Simulation summary

compound & system & theory & remark & ΔE$_{ads}$ before reaction (negative if bound) [eV] & reaction energy from the separated reactants to the product [eV] \\
\hline
Si(111) with every top Si atom bearing a single H & etch step (*Si)3SiH + HF(g) → (*Si)2SiHF + *SiH (HF breaking the Si-Si back bond), surface unit cell of 1.15 nm² & RPBE//r²SCAN+rVV10 & not checked against measurements & 0.02 & 0.17 \\